Simulation summary

DFT-PBEsol gives ScBi2FeO6 (space group C2/m) (on the lattice of RuBi2FeO6) a mean distance to the nearest neighbour of 1.983 Å and a mean distance from the Sc site to its 6 nearest neighbours of 2.005 Å.